- Ge$_{2}$Ti$_{2}$Te$_{5}$ (P$\bar{3}$m1), under uniaxial strain of +2% in the [11$\bar{2}$0] direction: DFT-LDA D(E) averaged from about 0.2 eV below to about 0.2 eV above E$_{F}$ 0.789 states/eV per atom
- ZnCdTe$_{2}$ (P3m1), under uniaxial strain of -1.5% in the [11$\bar{2}$0] direction: GGA-PBE orientationally averaged effective hole mass (harmonic average) 0.217 m_e, ΔE vs. the undeformed cell 1.144 meV atom⁻¹, axial stress under uniaxial loading (tensile positive) -0.679 GPa
- Cs$_{2}$PbCdBr$_{6}$ (Pmm2), same cell size and shape as Cs$_{2}$PbZnBr$_{6}$: r2SCAN+rVV10 theoretical minimum direct band gap 2.443 eV
- AgVOSe (Pmm2): WC D(E) averaged from about 0.2 eV below to about 0.2 eV above E$_{F}$ 0.469 states/eV per atom, avg. Fermi velocity v$_{F}$ 2.856 10⁵ m/s, spin polarisation of the electronic states near the Fermi level 59.37 %, largest local spin magnetic moment μ$_{spin}$ 1.684 μ_B
- In$_{2}$AlSb$_{3}$ (P3m1): PET-MAD-S 1.6 (machine-learned potential) minimum optical phonon frequency ω$_{min}$ at the Γ point (imaginary modes negative) 24.92 1/cm
- NbRuN$_{2}$ (P$\bar{6}$), at 6 GPa: GGA-PBEsol mean atomic volume 11 Å3/atom
- ZrTiSi4 (F222): DFT-LDA theoretical band gap 0.0 eV
- Ti$_{2}$IrNiSi$_{2}$ (P2$_{1}$/m), +1.5% [001] uniaxial strain, lateral dimensions fixed: PET-OMat-S (machine-learned potential) ΔE vs. the undeformed cell 2.943 meV atom⁻¹, axial stress under uniaxial loading (tensile positive) 4.480 GPa
- TaNbO$_{5}$ (Pm), under uniaxial strain of -2.25% in the [100] direction: GGA-PBE mean atomic volume 14 Å3/atom
- Co$_{2}$Ga (Cmmm): GGA-PBEsol D(E) averaged from about 0.4 eV below to about 0.4 eV above E$_{F}$ 1.298 states/eV per atom, largest local spin magnetic moment μ$_{spin}$ 0.712 μ_B
- CdZn$_{3}$SSe$_{3}$ (R3m): GGA-PBEsol formation enthalpy -0.7 eV per atom
- SnCdO$_{2}$ (P4mm), same cell size and shape as SnZnO$_{2}$: PBE+D3 theoretical minimum direct band gap 1.035 eV